Relaxed structures from a DFT study of these cases:
- a Si vacancy with added H near the interface of Si3N4 on Si(001)
- a Si vacancy near the interface of Si3N4 on Si(001)

They can include metastable forms and reference structures, such as a clean host or a free molecule. Learned potentials proposed many of the starting structures, and made any amorphous part.

A periodic cell (H19N72Si162, charge +2, net moment 1 μB), relaxed in r2SCAN:
253
Lattice="11.5491 0 0 0 11.5491 0 0.5542 0.4135 28.1478" pbc="T T T"
N 6.863 3.529 0.02
N 11.404 5.035 0.088
Si 6.573 8.956 0.06
N 6.561 10.644 0.123
H 0.107 5.999 0.277
N 4.045 3.935 0.457
N 4.162 0.228 0.574
Si 9.721 0.457 0.804
Si 9.931 4.554 0.984
Si 9.73 8.464 0.975
Si 2.487 3.463 1.145
Si 5.646 3.794 1.21
Si 2.555 11.519 1.24
Si 2.82 7.72 1.318
Si 5.65 11.415 1.417
Si 5.215 7.827 1.545
Si 9.976 2.363 2.22
Si 2.132 5.656 2.332
Si 9.776 6.385 2.375
Si 5.891 5.799 2.502
Si 9.638 10.198 2.487
Si 6 1.913 2.576
Si 2.168 9.628 2.571
Si 2.274 1.802 2.703
Si 5.723 9.669 2.931
Si 8.044 2.145 3.723
Si 0.194 6.035 3.687
Si 0.208 2.13 3.786
Si 7.878 6.03 3.761
Si 0.105 9.863 3.767
Si 3.971 5.752 3.876
Si 7.834 9.825 3.956
Si 4.153 1.912 4.052
Si 3.844 9.713 4.218
Si 0.191 4.092 5.098
Si 7.935 4.062 5.108
Si 0.176 7.893 5.13
Si 0.171 0.203 5.19
Si 7.902 0.25 5.223
Si 7.859 7.853 5.237
Si 4.052 3.908 5.291
Si 3.953 7.672 5.309
Si 4.01 0.101 5.489
Si 6.025 4.006 6.548
Si 9.837 4.037 6.499
Si 9.822 7.799 6.54
Si 9.818 0.153 6.598
Si 2.069 4.005 6.55
Si 2.026 7.808 6.603
Si 5.934 7.799 6.589
Si 2.017 0.175 6.683
Si 6.019 0.158 6.678
Si 9.822 2.14 7.9
Si 9.82 9.71 7.91
Si 2.044 2.129 7.973
Si 5.982 2.123 7.966
Si 2.059 5.894 7.954
Si 5.97 5.894 7.956
Si 9.825 5.896 7.951
Si 2.07 9.729 7.955
Si 5.978 9.717 7.953
Si 4.013 2.122 9.279
Si 7.919 2.134 9.294
Si 11.693 2.135 9.336
Si 4.01 5.907 9.281
Si 7.885 5.888 9.315
Si 4.022 9.725 9.277
Si 7.907 9.671 9.291
Si 11.714 9.689 9.321
Si 0.186 5.873 9.356
Si 7.949 11.678 10.502
Si 4.022 11.687 10.55
Si 11.693 11.683 10.557
Si 3.997 4.023 10.688
Si 7.859 4.018 10.747
Si 4.013 7.799 10.679
Si 7.883 7.767 10.719
Si 11.736 7.774 10.739
Si 11.756 4.008 10.789
Si 6.023 11.679 11.78
Si 9.803 11.647 11.929
Si 2.067 11.688 11.862
Si 5.87 4.008 12.097
Si 9.801 4.049 12.088
Si 5.919 7.749 12.065
Si 9.802 7.745 12.092
Si 2.131 7.778 12.117
Si 2.17 3.999 12.178
Si 5.884 1.944 13.238
Si 9.814 2.033 13.243
Si 5.991 9.811 13.171
Si 9.818 9.736 13.311
Si 2.083 9.828 13.272
Si 2.162 1.94 13.36
Si 2.15 5.906 13.645
Si 5.858 5.88 13.592
Si 9.804 5.893 13.594
Si 4.08 10.302 14.407
Si 7.839 2.027 14.482
Si 4.075 1.203 14.588
Si 11.725 1.99 14.583
Si 7.861 9.671 14.599
Si 11.723 9.763 14.679
Si 7.805 5.836 14.914
Si 11.755 5.919 15.001
Si 4.021 6.145 15.171
Si 7.937 11.681 15.783
Si 4.114 8.529 15.937
H 4.223 1.758 15.976
Si 11.582 11.704 15.992
Si 7.838 3.73 16.059
Si 11.717 3.77 16.08
Si 7.799 7.862 16.133
Si 11.826 7.995 16.238
H 9.594 9.821 17.134
Si 9.663 0.678 17.317
Si 9.777 3.151 17.288
Si 9.741 8.337 17.323
Si 1.874 0.307 17.426
Si 3.962 4.319 17.447
Si 5.935 8.578 17.4
Si 2.33 8.767 17.371
Si 6.519 11.7 17.55
Si 6.19 3.247 17.683
Si 1.734 3.314 17.786
N 6.147 10.178 18.182
N 2.086 10.319 18.257
N 6.383 1.554 18.502
N 1.515 1.669 18.527
N 2.76 7.472 18.489
N 5.617 7.462 18.694
N 9.792 4.005 18.878
N 1.265 4.571 18.944
H 11.574 7.224 18.878
N 6.692 4.353 18.967
H 6.439 6.981 19.043
N 4.005 5.078 19.242
H 6.172 10.082 19.197
Si 4.157 6.906 19.357
Si 1.347 7.379 19.505
N 11.121 9.922 19.452
Si 9.909 11.178 19.458
Si 9.803 8.745 19.638
Si 8.247 4.088 19.711
Si 11.289 4.274 19.786
Si 1.232 10.195 19.805
Si 0.738 1.396 20.114
Si 5.399 4.288 20.172
N 8.748 10.107 20.172
N 10.631 0.905 20.273
Si 6.459 1.696 20.281
Si 2.393 4.912 20.259
H 10.005 1.665 20.523
N 1.657 8.766 20.515
N 7.844 2.643 20.654
N 5.112 2.701 20.678
N 0.502 2.97 20.685
N 1.74 6.374 20.783
N 1.568 11.563 20.838
H 4.012 10.323 20.862
N 9.272 7.774 20.99
N 8.394 5.072 21.119
N 4.144 7.155 21.121
H 6.055 8.536 21.242
N 10.947 5.105 21.285
N 6.001 0.563 21.517
Si 2.575 7.76 21.513
N 5.756 5.141 21.6
H 6.541 5.779 21.561
Si 8.34 9.225 21.628
N 3.11 4.395 21.748
Si 9.597 6.184 21.712
N 6.605 9.235 21.736
N 3.986 10.417 21.879
Si 8.32 3.614 22.036
Si 11.255 3.532 22.079
Si 4.887 1.798 22.167
Si 4.28 5.72 22.204
Si 2.649 11.489 22.25
N 3.175 1.596 22.345
Si 5.694 10.578 22.323
N 9.8 2.803 22.403
H 11.595 8.823 22.541
Si 2.516 3.126 22.821
H 11.035 11.567 22.806
N 11.313 7.984 23.037
N 2.429 8.094 23.099
N 0.84 3.069 23.223
N 8.969 9.546 23.243
N 9.305 6.431 23.437
N 7.996 3.82 23.73
N 5.453 2.042 23.808
N 2.109 10.849 23.811
N 10.903 11.528 23.816
N 8.232 0.953 23.857
Si 9.116 2.42 23.928
N 4.237 5.962 23.896
Si 1.117 7.442 23.923
Si 9.832 8.097 23.851
N 6.056 10.836 24.016
N 1.378 5.797 24.064
H 4.452 7.923 24.249
Si 9.239 11.09 24.192
N 3.115 3.553 24.339
Si 2.685 9.257 24.323
Si 6.601 0.892 24.456
H 0.623 5.288 24.521
Si 8.405 5.34 24.505
Si 2.84 5.218 24.744
N 4.321 8.835 24.675
Si 12 2.756 24.849
Si 0.809 11.55 24.785
N 7.054 6.316 24.885
Si 5.509 5.655 25.02
N 10.295 2.52 25.083
Si 4.479 2.807 25.068
N 1.418 8.441 25.314
Si 5.572 9.773 25.305
N 1.314 1.497 25.526
N 10.113 8.41 25.562
N 5.248 4.153 25.781
N 11.963 4.106 25.892
N 8.817 10.846 25.86
N 9.13 4.893 26.023
N 6.586 1.022 26.192
N 11.905 10.719 26.152
N 3.935 1.744 26.308
Si 10.326 3.736 26.263
N 6.992 8.849 26.282
Si 11.681 9.042 26.271
Si 8.83 9.234 26.365
N 2.824 5.346 26.477
Si 6.777 7.088 26.452
N 4.745 10.591 26.518
N 5.197 6.532 26.561
Si 2.318 1.724 26.945
Si 8.011 0.398 27.041
Si 5.043 0.643 27.004
H 4.058 10.043 27.02
Si 4.452 5.071 27.071
Si 1.426 4.587 27.161
H 10.298 3.257 27.641
Si 8.589 5.086 27.694
N 7.797 6.587 27.691
Si 12.01 11.08 27.835
N 9.049 1.337 27.901
N 2.065 3.19 27.932
H 2.998 8.318 28.034
N 11.619 9.246 28.032
N 2.048 11.889 27.993
H 7.765 2.977 28.119
H 8.387 7.315 28.086
N 8.854 9.005 28.07

A periodic cell (H19N72Si162, charge +3), relaxed in r2SCAN:
253
Lattice="11.5491 0 0 0 11.5491 0 0.5542 0.4135 28.1478" pbc="T T T"
N 6.865 3.53 0.02
N 11.408 5.036 0.091
Si 6.577 8.958 0.064
N 6.564 10.646 0.126
H 0.104 6.003 0.272
N 4.046 3.937 0.46
N 4.164 0.227 0.576
Si 9.724 0.457 0.806
Si 9.935 4.553 0.984
Si 9.733 8.464 0.976
Si 2.489 3.463 1.147
Si 5.648 3.794 1.211
Si 2.556 11.52 1.242
Si 2.818 7.72 1.318
Si 5.651 11.416 1.42
Si 5.214 7.827 1.544
Si 9.977 2.363 2.222
Si 2.131 5.657 2.333
Si 9.775 6.385 2.376
Si 5.89 5.799 2.5
Si 9.637 10.198 2.49
Si 6.001 1.913 2.576
Si 2.165 9.627 2.572
Si 2.274 1.802 2.705
Si 5.722 9.668 2.932
Si 8.045 2.145 3.72
Si 0.191 6.034 3.688
Si 0.208 2.13 3.787
Si 7.876 6.03 3.758
Si 0.102 9.862 3.768
Si 3.97 5.751 3.874
Si 7.832 9.826 3.955
Si 4.154 1.912 4.051
Si 3.84 9.713 4.216
Si 0.188 4.091 5.099
Si 7.932 4.061 5.103
Si 0.171 7.893 5.133
Si 0.168 0.204 5.19
Si 7.899 0.251 5.22
Si 7.856 7.853 5.234
Si 4.05 3.907 5.289
Si 3.951 7.671 5.306
Si 4.007 0.1 5.487
Si 2.067 4.004 6.547
Si 6.023 4.004 6.542
Si 9.83 4.035 6.496
Si 9.813 7.799 6.541
Si 9.812 0.153 6.595
Si 2.023 7.808 6.6
Si 5.931 7.8 6.584
Si 2.014 0.175 6.68
Si 6.016 0.158 6.673
Si 9.813 2.139 7.897
Si 2.058 5.893 7.949
Si 5.966 5.892 7.947
Si 9.816 5.893 7.949
Si 5.973 9.716 7.947
Si 9.809 9.713 7.909
Si 2.041 2.129 7.969
Si 5.977 2.122 7.961
Si 2.067 9.729 7.95
Si 4.009 2.121 9.274
Si 7.909 2.133 9.293
Si 11.686 2.135 9.327
Si 4.01 5.905 9.273
Si 7.874 5.888 9.313
Si 11.729 5.869 9.344
Si 4.019 9.724 9.272
Si 7.895 9.676 9.293
Si 11.707 9.686 9.312
Si 4.017 11.686 10.544
Si 7.931 11.682 10.512
Si 11.682 11.681 10.541
Si 3.997 4.022 10.681
Si 7.843 4.014 10.745
Si 4.015 7.795 10.668
Si 7.875 7.768 10.714
Si 11.731 7.768 10.725
Si 11.75 4.007 10.779
Si 2.056 11.68 11.843
Si 6.001 11.686 11.8
Si 9.798 11.647 11.92
Si 5.857 4.002 12.108
Si 9.79 4.056 12.072
Si 5.915 7.748 12.065
Si 9.8 7.74 12.078
Si 2.13 7.762 12.095
Si 2.167 4.001 12.162
Si 9.788 2.04 13.22
Si 2.083 9.811 13.239
Si 5.987 9.807 13.175
Si 2.158 1.937 13.331
Si 5.863 1.945 13.276
Si 9.806 9.732 13.294
Si 2.153 5.901 13.634
Si 5.857 5.879 13.593
Si 9.797 5.894 13.584
Si 4.061 10.281 14.401
Si 7.834 2.025 14.493
Si 11.716 2.04 14.534
Si 4.028 1.174 14.61
Si 7.862 9.667 14.599
Si 11.728 9.727 14.643
Si 7.806 5.837 14.913
Si 11.754 5.923 14.981
Si 4.018 6.135 15.166
Si 7.969 11.674 15.785
Si 4.112 8.513 15.931
Si 11.561 11.713 15.867
H 4.081 1.67 16.038
Si 7.844 3.732 16.062
Si 11.714 3.785 16.07
Si 7.8 7.861 16.133
Si 11.812 7.986 16.23
H 9.609 9.829 17.134
Si 9.708 0.687 17.32
Si 9.788 3.163 17.288
Si 9.738 8.343 17.328
Si 2.314 8.739 17.346
Si 3.974 4.325 17.45
Si 5.934 8.574 17.394
Si 1.669 0.275 17.475
Si 6.564 11.694 17.567
Si 6.202 3.247 17.688
Si 1.736 3.34 17.768
N 6.138 10.179 18.173
N 2.038 10.329 18.224
N 6.41 1.551 18.503
N 1.49 1.659 18.506
N 2.761 7.474 18.484
N 5.616 7.469 18.693
N 9.8 4.006 18.878
N 1.27 4.573 18.942
H 11.582 7.238 18.883
N 6.698 4.353 18.967
H 6.444 7.024 19.078
N 4.01 5.079 19.239
H 6.093 10.087 19.189
Si 4.161 6.907 19.358
Si 1.356 7.382 19.51
N 11.13 9.921 19.473
Si 9.921 11.178 19.477
Si 9.803 8.745 19.644
Si 8.253 4.09 19.714
Si 11.293 4.278 19.788
Si 1.232 10.195 19.834
Si 0.741 1.397 20.143
Si 5.406 4.286 20.174
N 8.753 10.113 20.173
N 10.638 0.909 20.288
Si 6.471 1.695 20.289
Si 2.401 4.912 20.263
N 1.691 8.77 20.509
H 10.013 1.663 20.562
N 7.853 2.646 20.656
N 5.117 2.697 20.673
N 0.518 2.977 20.685
N 1.749 6.376 20.784
N 1.584 11.568 20.841
H 4.023 10.335 20.869
N 9.272 7.776 20.988
N 8.403 5.075 21.119
N 4.155 7.152 21.12
N 10.955 5.109 21.284
H 6.051 8.516 21.282
N 6.01 0.563 21.519
Si 2.591 7.758 21.521
N 5.765 5.137 21.599
H 6.555 5.77 21.566
Si 8.341 9.226 21.635
N 3.12 4.393 21.747
Si 9.603 6.187 21.717
N 6.609 9.239 21.73
N 3.996 10.418 21.886
Si 8.328 3.617 22.039
Si 11.265 3.539 22.085
Si 4.897 1.8 22.172
Si 4.291 5.716 22.209
N 3.183 1.598 22.345
Si 5.703 10.579 22.331
Si 2.666 11.491 22.269
N 9.81 2.804 22.4
H 11.601 8.844 22.571
Si 2.525 3.127 22.828
H 11.04 11.566 22.81
N 11.318 7.987 23.036
N 2.434 8.096 23.102
N 0.849 3.068 23.223
N 8.976 9.547 23.243
N 9.312 6.433 23.438
N 8.005 3.822 23.73
N 5.46 2.044 23.809
N 2.115 10.848 23.818
N 10.909 11.526 23.819
N 8.239 0.955 23.855
Si 9.123 2.42 23.929
N 4.245 5.962 23.897
Si 1.121 7.441 23.926
Si 9.838 8.098 23.856
N 6.063 10.838 24.02
N 1.384 5.796 24.061
Si 9.245 11.091 24.196
N 3.124 3.556 24.342
H 4.459 7.921 24.255
Si 2.691 9.255 24.333
Si 6.609 0.893 24.461
H 0.631 5.288 24.527
Si 8.411 5.341 24.51
Si 2.846 5.22 24.748
N 4.329 8.836 24.676
Si 0.813 11.552 24.792
Si 12.007 2.758 24.852
N 7.061 6.319 24.886
Si 5.517 5.656 25.024
N 10.302 2.522 25.082
Si 4.487 2.809 25.073
N 1.421 8.441 25.317
Si 5.579 9.773 25.311
N 1.32 1.499 25.527
N 10.117 8.412 25.564
N 5.255 4.155 25.784
N 11.969 4.11 25.891
N 8.82 10.848 25.862
N 9.135 4.894 26.025
N 6.591 1.024 26.195
N 11.909 10.719 26.157
N 3.94 1.745 26.31
Si 10.332 3.738 26.265
N 6.996 8.851 26.283
Si 11.685 9.042 26.276
Si 8.833 9.236 26.368
N 2.829 5.349 26.478
Si 6.782 7.091 26.454
N 4.748 10.592 26.52
N 5.202 6.534 26.561
Si 2.323 1.726 26.948
Si 8.015 0.4 27.045
Si 5.047 0.644 27.007
H 4.065 10.043 27.026
Si 4.456 5.074 27.074
Si 1.431 4.589 27.163
H 10.306 3.257 27.642
Si 8.592 5.087 27.697
N 7.803 6.589 27.693
Si 12.014 11.079 27.839
N 9.055 1.339 27.902
N 2.068 3.192 27.933
H 2.995 8.317 28.033
N 11.623 9.246 28.036
N 2.051 11.891 27.995
H 7.766 2.978 28.116
H 8.392 7.316 28.089
N 8.857 9.008 28.072

A periodic cell (H19N72Si162, charge +1), relaxed in r2SCAN:
253
Lattice="11.5491 0 0 0 11.5491 0 0.5542 0.4135 28.1478" pbc="T T T"
N 6.863 3.524 0.023
N 11.404 5.029 0.089
Si 6.572 8.949 0.057
N 6.563 10.637 0.127
H 0.108 5.992 0.277
N 4.044 3.93 0.459
N 4.163 0.22 0.575
Si 9.72 0.454 0.804
Si 9.929 4.551 0.982
Si 9.729 8.461 0.975
Si 2.486 3.459 1.147
Si 5.645 3.79 1.212
Si 2.555 11.516 1.242
Si 2.82 7.72 1.323
Si 5.651 11.41 1.418
Si 5.215 7.826 1.547
Si 9.974 2.361 2.222
Si 2.132 5.655 2.335
Si 9.775 6.382 2.375
Si 5.888 5.797 2.503
Si 9.637 10.196 2.487
Si 5.997 1.911 2.58
Si 2.169 9.628 2.577
Si 2.274 1.8 2.706
Si 5.722 9.668 2.934
Si 8.042 2.148 3.726
Si 0.193 6.037 3.689
Si 0.207 2.133 3.789
Si 7.876 6.032 3.761
Si 0.104 9.867 3.77
Si 3.97 5.754 3.881
Si 7.833 9.83 3.957
Si 4.151 1.916 4.059
Si 3.844 9.716 4.224
Si 0.19 4.096 5.103
Si 7.933 4.066 5.112
Si 0.175 7.897 5.131
Si 0.17 0.208 5.194
Si 7.9 0.254 5.227
Si 7.857 7.857 5.235
Si 4.051 3.914 5.301
Si 3.953 7.675 5.316
Si 4.008 0.105 5.496
Si 9.835 4.046 6.505
Si 9.819 7.807 6.537
Si 9.815 0.161 6.603
Si 2.064 4.014 6.56
Si 6.026 4.014 6.556
Si 2.022 7.815 6.608
Si 5.936 7.806 6.593
Si 2.014 0.181 6.69
Si 6.018 0.164 6.685
Si 9.819 2.15 7.905
Si 9.815 9.715 7.91
Si 2.04 2.137 7.981
Si 5.983 2.131 7.974
Si 2.052 5.906 7.966
Si 5.974 5.905 7.966
Si 9.822 5.911 7.953
Si 2.066 9.735 7.962
Si 5.979 9.722 7.96
Si 4.011 2.134 9.284
Si 7.92 2.144 9.304
Si 11.687 2.147 9.344
Si 4.009 5.923 9.285
Si 7.891 5.907 9.329
Si 4.021 9.732 9.281
Si 7.909 9.679 9.299
Si 11.704 9.695 9.324
Si 11.722 5.894 9.366
Si 7.95 11.685 10.51
Si 4.02 11.695 10.55
Si 11.677 11.688 10.554
Si 3.999 4.041 10.687
Si 4.014 7.811 10.69
Si 7.885 7.785 10.742
Si 7.867 4.034 10.754
Si 11.741 4.027 10.793
Si 11.726 7.792 10.76
Si 2.054 11.693 11.846
Si 6.022 11.689 11.78
Si 9.8 11.654 11.948
Si 5.878 4.038 12.09
Si 9.798 4.049 12.116
Si 2.13 7.798 12.128
Si 5.917 7.775 12.085
Si 9.798 7.773 12.131
Si 2.16 4.033 12.161
Si 5.901 1.974 13.21
Si 5.987 9.837 13.195
Si 2.142 1.969 13.305
Si 9.804 2.027 13.278
Si 2.082 9.849 13.281
Si 9.803 9.767 13.364
Si 5.863 5.899 13.604
Si 9.801 5.901 13.615
Si 2.154 5.926 13.654
Si 4.071 10.362 14.423
Si 4.06 1.275 14.513
Si 7.821 1.982 14.515
Si 11.743 1.982 14.589
Si 7.838 9.737 14.654
Si 11.738 9.798 14.708
Si 7.802 5.843 14.94
Si 11.761 5.921 15.014
Si 4.027 6.178 15.188
H 4.148 1.971 15.827
Si 7.796 11.704 15.925
Si 4.13 8.584 15.96
Si 7.824 3.717 16.063
Si 11.724 3.762 16.087
Si 7.771 7.882 16.144
Si 11.696 11.729 16.052
Si 11.836 8.004 16.242
H 9.601 9.816 17.136
Si 9.669 0.657 17.288
Si 9.776 3.133 17.283
Si 9.736 8.328 17.309
Si 3.968 4.313 17.443
Si 2.339 8.762 17.395
Si 2.138 0.3 17.475
Si 5.929 8.604 17.466
Si 5.952 11.713 17.479
Si 6.178 3.217 17.698
Si 1.752 3.302 17.793
N 6.125 10.161 18.26
N 2.095 10.288 18.302
N 6.316 1.555 18.502
N 2.755 7.46 18.508
N 1.594 1.66 18.551
N 5.625 7.382 18.674
H 6.374 6.705 18.782
N 9.793 3.995 18.877
N 1.266 4.56 18.947
H 11.567 7.203 18.88
N 6.688 4.353 18.97
H 6.803 10.131 19.032
N 4.002 5.062 19.253
Si 4.157 6.886 19.362
Si 9.908 11.173 19.424
Si 1.336 7.363 19.513
N 11.112 9.909 19.462
Si 9.803 8.729 19.623
Si 8.245 4.077 19.705
Si 11.289 4.26 19.782
Si 1.22 10.176 19.819
Si 0.757 1.381 20.102
N 8.729 10.091 20.141
Si 5.403 4.284 20.181
N 10.644 0.89 20.254
Si 6.444 1.685 20.258
Si 2.393 4.899 20.261
H 10.021 1.666 20.452
N 1.623 8.744 20.54
N 7.838 2.632 20.646
N 5.117 2.708 20.707
N 0.501 2.954 20.682
N 1.728 6.354 20.791
H 4.022 10.31 20.859
N 1.564 11.546 20.851
N 9.287 7.77 20.993
H 6.138 8.683 21.031
N 8.395 5.06 21.115
N 4.128 7.143 21.124
N 10.945 5.089 21.287
N 6.001 0.561 21.52
H 6.51 5.826 21.541
Si 2.562 7.74 21.517
N 5.761 5.147 21.606
Si 8.351 9.223 21.622
Si 9.595 6.171 21.706
N 3.107 4.388 21.758
N 6.621 9.214 21.753
N 3.993 10.405 21.877
Si 8.315 3.601 22.025
Si 11.252 3.514 22.073
Si 4.894 1.791 22.171
Si 4.277 5.717 22.203
Si 2.656 11.477 22.246
Si 5.704 10.569 22.311
N 3.179 1.584 22.353
N 9.796 2.79 22.403
H 11.599 8.791 22.514
Si 2.516 3.114 22.82
H 11.038 11.568 22.807
N 11.317 7.976 23.047
N 2.431 8.079 23.107
N 0.839 3.059 23.223
N 8.976 9.542 23.243
N 9.302 6.424 23.436
N 7.994 3.812 23.727
N 5.454 2.031 23.818
Si 9.832 8.089 23.846
N 2.116 10.838 23.815
N 10.907 11.523 23.817
N 8.234 0.945 23.862
Si 9.113 2.414 23.924
N 4.235 5.951 23.899
Si 1.118 7.433 23.93
N 6.063 10.822 24.011
N 1.376 5.788 24.072
H 4.458 7.922 24.237
Si 9.243 11.083 24.191
N 3.112 3.541 24.344
Si 2.687 9.246 24.323
Si 6.601 0.879 24.454
H 0.618 5.276 24.518
Si 8.403 5.331 24.498
Si 2.839 5.206 24.744
N 4.321 8.822 24.685
Si 11.997 2.746 24.846
Si 0.814 11.541 24.783
N 7.053 6.307 24.889
Si 5.507 5.647 25.019
N 10.292 2.512 25.083
Si 4.479 2.798 25.069
N 1.421 8.431 25.323
Si 5.573 9.766 25.299
N 1.312 1.489 25.53
N 10.113 8.4 25.563
N 5.247 4.145 25.784
N 11.961 4.094 25.895
N 8.821 10.838 25.862
N 9.128 4.886 26.021
N 6.587 1.009 26.193
N 11.907 10.712 26.152
N 3.935 1.736 26.313
Si 10.323 3.728 26.26
N 6.993 8.841 26.285
Si 11.681 9.035 26.27
Si 8.832 9.226 26.364
N 2.824 5.337 26.479
Si 6.776 7.079 26.451
N 4.75 10.581 26.519
N 5.197 6.524 26.564
Si 2.317 1.718 26.946
Si 5.044 0.634 27.004
H 4.053 10.035 27.009
Si 8.012 11.938 27.04
Si 4.451 5.064 27.071
Si 1.425 4.579 27.161
H 10.292 3.254 27.64
Si 8.588 5.08 27.691
N 7.796 6.58 27.693
Si 12.009 11.074 27.833
N 9.046 1.331 27.902
N 2.064 3.183 27.936
H 2.997 8.319 28.039
N 11.617 9.242 28.033
N 2.048 11.883 27.996
H 7.763 2.971 28.12
H 8.387 7.308 28.084
N 8.853 8.998 28.07
